Pb2(SO4)F2 in C2/c, no. 15 by HSE06 => calculated energy gap 5.06 eV
potassium yttrium copper sulfide (KY2CuS4) in Cmcm, no. 63 by HSE06 => calculated energy gap 2.01 eV
thorium telluride (ThTe2) in I4_1/amd, no. 141 by r2SCAN+rVV10 => calculated energy gap 1.03 eV
Pt-Zn-Ga compound PtZnGa in I4/mmm, no. 139 by r²SCAN => calculated energy gap 0.00 eV
K2Pt3Si2S8 in C2/m, no. 12 by HSE06 => calculated energy gap 2.79 eV
AgFeCl3 in C2221 by r2SCAN+rVV10 => calculated energy gap 1.02 eV
α-NaFeO2-type SrHfN2 in R-3m, no. 166 by HSE06 => calculated energy gap 1.17 eV
cesium indium telluride (CsInTe2) in I4/mcm, no. 140 by DD-r2SCANH with spin-orbit coupling => calculated energy gap 2.04 eV [lab value: band gap = 2.16 eV]
W-Fe-Be compound WFe2Be in Fm-3m, no. 225 by PBEsol => calculated energy gap 0.00 eV
barium strontium sulfide (BaSr3S4) in Pm-3m, no. 221 by DD-r2SCANH with spin-orbit coupling => calculated energy gap 4.06 eV
cadmium vanadium oxide (Cd3V2O8) in C2/m, no. 12 by HSE06 => calculated energy gap 4.23 eV
KNaPdO2 in Imm2 by HSE06 => calculated energy gap 3.26 eV